Calculated properties

Formula & Space group & System & Method & Remark & Result \\
\hline
isolated Mg atom on a suspended pristine 1H-NbS2 monolayer & - & adatom at its binding site & rev-vdW-DF2 & - & Bader charge of Mg 1.60 e; Hirshfeld moment of Mg 0.00 μB; net spin moment 0 μB; shortest Mg-S distance 2.35 Å \\
bare MgO(100) & - & surface Mg atom (bonded to 5 O, and to O of the adsorbate; 0.1 Å above the adsorbate-free surface's top heavy atom; one of 2 alike) beside reacted HCOOH (split into CHO2 (on Mg) and H (on O)), coverage 0.71 per nm² & r2SCAN on r2SCAN+rVV10 geometries & other products may be lower & Bader charge of Mg (ground state) 1.69 e; Bader charge of Mg (with the core hole, counting its charge) 2.29 e; range of the initial-state Mg 2p3/2 shifts over the like atoms (highest less lowest) 0.09 eV \\
(101) surface of α-cristobalite SiO2 with a single-silanol density of 4.9 nm⁻² & - & Mg atom (in H2MgN; bonded to N, and to 2 O of the surface) of the adsorbed product of the step O-Mg(C5H5)* + NH3 → O-Mg(NH2)* + CpH (earlier: MgCp2 binds at O-H and loses Cp as CpH), 0.61 nm⁻² coverage & r2SCAN on r2SCAN+rVV10 geometries & the product may have lower forms & Bader charge of Mg (ground state) 1.67 e; Bader charge of Mg (with the core hole, counting its charge) 2.26 e; adsorbate's gain of Bader electrons with the core hole (which overstates the charge transfer) 0.21 \\
one magnesium atom on an unsupported, defect-free monolayer of 1T-HfS2 & - & adatom at its binding site & r2SCAN+rVV10 & - & Bader charge of Mg 1.68 e; shortest Mg-S distance 2.34 Å \\
magnesium interstitial in amorphous TiN & - & seeded in the largest open-volume sites and relaxed, site-averaged & DFT (r2SCAN) & a learned potential made the glass & Bader charge of Mg (at rest) 1.67 e; Bader volume of Mg (at rest) 5.0 Å³; magnetic moment of Mg (at rest) 0.0 μB; distance from Mg to its nearest atom (at rest) 2.01 Å \\
extra magnesium atom in organosilicate glass (SiCOH) with one methyl group per three Si & - & q = +2, mean over supercells & DFT (r2SCAN) & the glass is a bond-switching model & Bader charge of Mg (at the start of migration) 1.79 e; net spin moment (at the start of migration) 0 μB; distance from Mg to its nearest atom (at the start of migration) 2.09 Å; strain energy of the glass (at the start of migration) 2.15 eV \\
Mg on W's site in amorphous W2N & - & mean over sites & DFT (r2SCAN) & a learned potential made the glass & Bader charge of Mg 1.58 e; Bader volume of Mg 5.0 Å³; magnetic moment of Mg 0.0 μB; distance from Mg to its nearest atom 2.42 Å \\
clean Ir(111) & - & Mg atom (bonded to 4 C, and to 3 Ir of the surface) of intact adsorbed MgCp2, 0.98 nm⁻² coverage & r2SCAN on r2SCAN+rVV10 geometries & partly dissociated, with a bond stretched by over 18% & Bader charge of Mg (ground state) 1.61 e; Bader charge of Mg (with the core hole, counting its charge) 1.65 e; adsorbate's gain of Bader electrons with the core hole (which overstates the charge transfer) 0.94 \\
ZnSe & F-43m, #216 & magnesium on a zinc site at a coherent twin boundary (CTB) on (111), twinned by rotation, not reflection, net charge 0 & DFT (r2SCAN) & - & Bader charge of Mg (on the site nearest the fault plane) 1.64 e; distance from Mg to its nearest atom (on the site nearest the fault plane) 2.544 Å; Bader charge of Mg (far from the fault) 1.64 e; distance from Mg to its nearest atom (far from the fault) 2.541 Å; relaxation volume (far from the fault) 6.8 Å³ \\
one Mg atom on free-standing pristine graphene & - & where it lands & r2SCAN+rVV10 & - & Bader charge of Mg 0.06 e; Hirshfeld moment of Mg 0.00 μB; net spin moment 0 μB; shortest Mg-C distance 3.88 Å \\
TiSi2 & Fddd, #70 & Mg hopping between interstitial positions, lattice parameters a < b < c & DFT (r2SCAN) & - & Bader charge of Mg (in the lowest state) 1.54 e; magnetic moment of Mg (in the lowest state) 0.0 μB; relaxation volume (in the lowest state) 25.7 Å³; shortest Mg-Si distance (in the lowest state) 2.58 Å; shortest Mg-Ti distance (in the lowest state) 2.71 Å \\
zincite (ZnO) & - & Mg–Al defect pair (MgZn–AlZn), charge +1, atom: Mg with 4 O at 1.95 to 2.01 Å, part of the defect & DFT (r2SCAN) & - & Bader charge of Mg (ground state) 1.66 e \\
dimerized Si(100) (2×1) fully covered by NH2/H pairs, one per dimer, with the NH2 groups in line along one side of the row & - & Mg atom (bonded to 7 C, and to 2 N of the surface) of intact adsorbed MgCp2, 0.85 nm⁻² coverage & r2SCAN on r2SCAN+rVV10 geometries & partly dissociated, with a bond stretched by over 18% & Bader charge of Mg (ground state) 1.67 e; Bader charge of Mg (with the core hole, counting its charge) 2.07 e; adsorbate's gain of Bader electrons with the core hole (which overstates the charge transfer) 0.21 \\
bare Cu(111) & - & Mg atom (in C5H5Mg; bonded to 5 C, and to 3 Cu of the surface) of reacted MgCp2 (split into C5H5Mg (on Cu) and C5H5 (on Cu)), coverage 1.14 per nm² & r2SCAN on r2SCAN+rVV10 geometries & other products may be lower & Bader charge of Mg (ground state) 1.53 e; Bader charge of Mg (with the core hole, counting its charge) 1.23 e; adsorbate's gain of Bader electrons with the core hole (which overstates the charge transfer) 1.24 \\
magnesium interstitial in amorphous Zr2Al2O7 & - & q = +2, mean over supercells & DFT (r2SCAN) & a learned potential made the glass & Bader charge of Mg (at the transition state of migration) 1.74 e; net spin moment (at the transition state of migration) 0 μB; distance from Mg to its nearest atom (at the transition state of migration) 1.89 Å; strain energy of the glass (at the transition state of migration) 2.92 eV \\
NiSi & Pnma, #62 & Mg diffusing by the vacancy mechanism, Si-substitutional, in a pair with V_Si, axes chosen so that c > a > b & DFT (r2SCAN) & - & Bader charge of Mg (at the transition state) 1.60 e; magnetic moment of Mg (at the transition state) 0.0 μB; relaxation volume (at the transition state) 2.7 Å³; shortest Mg-Ni distance (at the transition state) 2.36 Å; shortest Mg-Si distance (at the transition state) 2.60 Å \\